Calculated properties

Task: estimate the r²SCAN result for GaMnV (I4mm) (+1.5% uniaxial deformation along [001]).
Answer: density of states N(E) averaged over approximately EF ± 0.2 eV 0.961 states/eV per atom, ⟨vF⟩ 2.382 10⁵ m/s, strain energy Es 1.601 meV/atom and axial stress under uniaxial loading (tensile positive) 2.767 GPa

Q: What does TM give for CdAg2SiSTe3 (Cm) (remark: doubtful)?
A: The electron band mass is 0.17 m_e.

Q: What does r²SCAN give for Sc3LuN2O3 (Cm)?
A: The average distance between Lu and its 3 nearest neighbours is 2.171 Å and the average distance between Sc and its 3 nearest neighbours is 2.099 Å.

Task: estimate the r²SCAN result for Nb2Si3C5 (R3m).
Answer: density of states N(E) averaged over approximately EF ± 0.2 eV 0.380 states/eV per atom

Q: What does mBEEF give for Cu5Sc (P6/mmm)?
A: The density of states N(E) averaged over approximately EF ± 0.2 eV is 0.541 states/eV per atom.

Task: estimate the DFT-LDA result for In2ScYN4 (P4mm).
Answer: electron band mass 0.29 m_e

Q: What does r²SCAN give for SnIn (P4/mmm) (+2% [100] uniaxial strain, lateral dimensions fixed)?
A: The lowest ω_opt(Γ) (< 0 if imaginary) is -27.38 cm-1.

Q: What does r²SCAN+D3(BJ) give for PtSnS2Te2 (P2/m) (-3.6% uniaxial deformation along [100]) (remark: without LO-TO splitting)?
A: The maximum zone-center phonon frequency (no LO-TO splitting) is 311 cm-1.

Q: What does vdW-DF3-opt1 give for AgBi3Se6 (P-1)?
A: The calculated Eg is 0.00 eV.

Q: What does HISS give for V2Nb (I4_1/amd)?
A: The density of states N(E) averaged over approximately EF ± 0.4 eV is 1.010 states/eV per atom.

Q: What does r²SCAN give for PbGeO4 (P-42_1m) (remark: without LO-TO splitting)?
A: The maximum zone-center phonon frequency (no LO-TO splitting) is 752 cm-1.

Q: What does r²SCAN give for CdSn2S2Se (P3m1) (remark: without LO-TO splitting)?
A: The maximum zone-center phonon frequency (no LO-TO splitting) is 227 cm-1.

Q: What does HSE give for NiO (R-3m) (-1.5% uniaxial deformation along [11-20])?
A: The magnetic moment per atom is 0.00 μB/atom.

Q: What does GGA-PBEsol give for InSn3O (Pm-3m) (under biaxial strain of -2% in the (001) plane) (remark: without LO-TO splitting)?
A: The maximum zone-center phonon frequency (no LO-TO splitting) is 104 cm-1.

Q: What does rev-vdW-DF2 give for Ni6SnAs (P4/mmm)?
A: The E_form is -0.18 eV/atom.

Task: estimate the HSE06+D3(BJ) result for ordered ZrBr2.5Cl0.5 (Amm2).
Answer: volume 28.9 Å3/atom

Task: estimate the r²SCAN result for TaZr2SiC4 (P3m1) (under biaxial strain of +3% in the (11-20) plane).
Answer: density of states N(E) averaged over approximately EF ± 0.2 eV 0.393 states/eV per atom, strain energy Es 24.47 meV/atom and avg. in-plane stress (+ = tension) 8.988 GPa

Q: What does PET-OMat-S (machine-learned potential) give for ordered Hf1.5Zr0.5ZnN (Cm)?
A: The GH is 78.43 GPa, the Hill-averaged Young's modulus is 196.0 GPa, the highest Γ-point phonon frequency of the simulation cell is 523.5 cm-1, the enthalpy of mixing ΔH_mix from the R-3m end members Hf2ZnN and Zr2ZnN is -0.302 meV/atom, the Poisson's ratio (Voigt–Reuss–Hill average) is 0.250 and the longitudinal wave velocity of the polycrystalline aggregate is 4.772 km/s.

Task: estimate the GGA-PBEsol result for ZnSrSb (P6_3/mmc) (remark: without LO-TO splitting).
Answer: maximum zone-center phonon frequency (no LO-TO splitting) 213 cm-1

Task: estimate the mBEEF result for InZnRh2 (P4/mmm) (under biaxial strain of +2% in the (110) plane).
Answer: density of states N(E) averaged over approximately EF ± 0.2 eV 0.316 states/eV per atom, ⟨vF⟩ 6.551 10⁵ m/s, strain energy Es 12.98 meV/atom and avg. in-plane stress (+ = tension) 6.616 GPa

Q: What does HSE06+D3(BJ) give for PtTiS3Te (P3m1) (fixed ZrPtS3Te cell) (remark: without LO-TO splitting)?
A: The maximum zone-center phonon frequency (no LO-TO splitting) is 332 cm-1.

Task: estimate the rVV10 result for Sn3NbSe8 (P2/m).
Answer: density of states N(E) averaged over approximately EF ± 0.4 eV 0.335 states/eV per atom, GH 17.12 GPa, Hill-averaged Young's modulus 44.24 GPa and Poisson's ratio (Voigt–Reuss–Hill average) 0.292

Q: What does GGA-PBEsol give for Na2GeBrCl3 (Amm2)?
A: The electron band mass is 0.59 m_e.

Task: estimate the r²SCAN result for ReTi2V9 (Cmmm) (under biaxial strain of +2% in the (010) plane).
Answer: largest V–ligand distance in the first coordination shell 3.252 Å and ε⊥ (normal to the (010) plane) -2.676 %

Task: estimate the GGA-PBEsol result for Pd2BaSi (R-3m).
Answer: in-plane ρλ product 8.180 10⁻¹⁶ Ω m², c-axis resistivity–mean free path product 67.11 10⁻¹⁶ Ω m², Poisson's ratio (Voigt–Reuss–Hill average) 0.360, longitudinal wave velocity of the polycrystalline aggregate 3.765 km/s, shear sound speed (polycrystalline) 1.760 km/s and Debye temperature (elastic) 210.8 K

Q: What does r²SCAN give for SnGaTi2 (I-4m2)?
A: The volume is 17.5 Å3/atom.

Q: What does r²SCAN give for KNaCu2Br4 (I222)?
A: The mass density is 3.591 g/cm^3, the mean NN distance is 2.485 Å, the a-axis length is 7.225 Å, the unit-cell edge length b is 7.879 Å and the ⟨dNN⟩ (Na site, 4-fold coordination) is 2.862 Å.

Q: What does GGA-PBEsol give for ordered In0.5Ga0.5AlO3 (R3m)?
A: The electron band mass is 0.29 m_e.

Q: What does GGA-PBEsol give for Al2GaN2P (Cm) (under biaxial strain of +2.4% in the (100) plane)?
A: The lowest ω_opt(Γ) (< 0 if imaginary) is 150.9 cm-1, the orientation-averaged phonon thermal conductivity at 300 K is 35.24 W/(m·K) and the average κL at 300 K (isotopically pure) is 36.15 W/(m·K).

Q: What does SOGGA give for AgGeP (R3m) (remark: doubtful: the gap is so narrow that the bands may be inverted)?
A: The electron band mass is 0.15 m_e.

Task: estimate the DD-PBE0 result for KRb2TeH (P4/mmm) (+2% uniaxial deformation along [100]).
Answer: calculated Eg 4.10 eV

Q: What does HSE give for AgP2 (P2_1/c) (under biaxial strain of +2% in the (100) plane)?
A: The calculated lowest direct band-gap energy E_dir is 1.444 eV.